Task: estimate the r²SCAN result for a (100)-oriented SiGe surface (Iba2) (6.8 Å film with H-terminated surfaces).
Answer: centre-to-centre vertical distance between the film's highest and lowest atoms other than hydrogen 4.558 angstrom and smallest separation between two non-hydrogen atoms 2.347 angstrom

Q: What does PBEsol give for a (11-20)-oriented SnGe surface (P3m1) (6.5 Å film with H-terminated surfaces)?
A: The centre-to-centre vertical distance between the film's highest and lowest atoms other than hydrogen is 4.638 angstrom and the smallest separation between two non-hydrogen atoms is 2.462 angstrom.